First-principles data

| crystal | space group | functional | band gap by r2SCAN with spin-orbit coupling [eV] |
|---|---|---|---|
| RhAs | Pnma | r²SCAN with spin-orbit coupling | 0.00 |
| Y2MgSn2 | P4/mbm | r²SCAN with spin-orbit coupling | 0.00 |
| In2SnTe | I-42d | r²SCAN with spin-orbit coupling | 0.00 |
| rock-salt YAs | Fm-3m | r²SCAN with spin-orbit coupling | 0.00 |